First-principles data

With HSE06 ΔSCF on r2SCAN+rVV10 geometries, we obtain for a C atom (bonded to 2 H, C and S) of intact adsorbed EtSH on clean amorphous Al$_{2}$O$_{3}$ surface (coverage 0.90 per nm²) (remark: its lab check passed, but had no case like this; one small patch, and a learned potential made the glass; at best metastable, as a reacted form is lower) a C 1s BE (vs. E$_{vac}$ of the adsorbate-free surface, one-point calibration to experiment) of 291.92 eV. With PBEsol ΔSCF on r2SCAN+rVV10 geometries, we obtain for a C atom (bonded to 2 N and C; one of 2 alike) of intact adsorbed bis(N,N'-diisopropylacetamidinato)magnesium on (101)-oriented α-cristobalite SiO$_{2}$ with a single-silanol surface concentration of 4.9 × 10¹⁴ cm⁻² (coverage 0.61 per nm²) (remark: its lab check passed, but had no case like this; at best metastable, as a reacted form is lower) a C 1s BE (vs. E$_{vac}$ of the adsorbate-free surface, one-point calibration to experiment) of 291.76 eV. Calculations on a C atom (in C8H20N2OTa; bonded to 3 H and C; C-C 1.53 Å; one of 3 alike) of the adsorbed product of the step O-Ta(NtBu)(NEt2)2* + H2O → O-Ta(NtBu)(NEt2)(OH)* + HNEt2 (earlier: Ta(NtBu)(NEt2)3 binds at O-H and loses NEt2 as HNEt2) on hydroxylated monoclinic HfO2(-111), with 2.3 terminal OH and 2.3 bridging OH per nm² (coverage 0.76 per nm²) with PBEsol ΔSCF on r2SCAN+rVV10 geometries (remark: its lab check passed, but had no case like this; the product may have lower forms) yield a C 1s BE (vs. E$_{vac}$ of the adsorbate-free surface, one-point calibration to experiment) of 289.49 eV. Calculations on a C atom (in C7H11HfN; bonded to 3 H and N; one of 2 alike) of the adsorbed product of the step O-H* + O-Hf(C5H5)(NMe2)2* → (O)2Hf(C5H5)(NMe2)* + HNMe2 (earlier: HfCp(NMe2)3 binds at O-H and loses NMe2 as HNMe2) on hydroxylated (001) face of monoclinic-phase ZrO$_{2}$ bearing 7.5 bridging OH groups per square nanometer (coverage 0.93 per nm²) with HSE06 ΔSCF on r2SCAN+rVV10 geometries (remark: its lab check passed, but had no case like this; the product may have lower forms) yield a C 1s BE (vs. E$_{vac}$ of the adsorbate-free surface, one-point calibration to experiment) of 290.38 eV.